Within hybrid DFT (HSE06), LiCu3 (Pm-3m) is found to have a density of states within about 0.4 eV of the Fermi energy of 0.255 states/eV per atom. Within DFT (LDA), Ca2MgAg (Cmmm) is found to have a density of states within about 0.4 eV of the Fermi energy of 0.742 states/eV per atom. Within hybrid DFT (HSE06), Co5NiPt3 (P31m) is found to have a density of states within about 0.4 eV of the Fermi energy of 0.337 states/eV per atom, a spin polarization around the Fermi energy of -16.30 % and a maximum site-projected spin moment of 2.291 μB. Within optB88-vdW, Pd3InSn2 (Cmmm) is found to have a density of states within about 0.4 eV of the Fermi energy of 0.385 states/eV per atom. Within rMS-RPBEl, Ni3InSn2 (Cmmm) is found to have a density of states within about 0.4 eV of the Fermi energy of 0.413 states/eV per atom. Within DFT (r2SCAN), Sr3Ag2PdZn3Ga3 (Cm) is found to have a density of states within about 0.4 eV of the Fermi energy of 0.430 states/eV per atom and a max. Γ phonon freq. (computed cell) of 201.4 cm-1. ZrTa2Rh9 (P-3m1) (+2% uniaxial strain along [11-20], other dimensions held) was studied in vdW-DF3-opt2, where its density of states within about 0.4 eV of the Fermi energy equals 0.728 states/eV per atom. NbPtS3Se (Pm) was studied in rev-vdW-DF2, where its density of states within about 0.4 eV of the Fermi energy equals 0.422 states/eV per atom. Within HSE12s, Ba3Mg3Pd3ZnCd2 (Cm) is found to have a density of states within about 0.4 eV of the Fermi energy of 0.499 states/eV per atom and a ΔE_mix vs. R3m BaMgPdZn and R3m BaMgPdCd of 0.982 meV atom⁻¹. Within WC, Mg3Ta2NbN6 (C2/m) is found to have a density of states within about 0.4 eV of the Fermi energy of 0.311 states/eV per atom. Within hybrid DFT (HSE06), WTe3Se8 (R-3m) (under 4 GPa) is found to have a density of states within about 0.4 eV of the Fermi energy of 0.304 states/eV per atom. Within DFT (r2SCAN), TaNbV3 (Cm) is found to have a density of states within about 0.4 eV of the Fermi energy of 1.422 states/eV per atom, a max. Γ phonon freq. (computed cell) of 226.8 cm-1 and a ΔE_mix vs. I4/m TaNb4 and I4/m TaV4 of 32.99 meV atom⁻¹.